| Formula | Case | Method | Remark | Segregation energy relative to a substitutional site in bulk Mo (negative = favorable segregation) [eV] |
|---|---|---|---|---|
| Mg-doped Σ3(110) twist grain boundary in bcc molybdenum | substitutional at the most compressed Mo site, one solute per 0.84 nm² | r2SCAN | this method missed its lab check | 0.17 |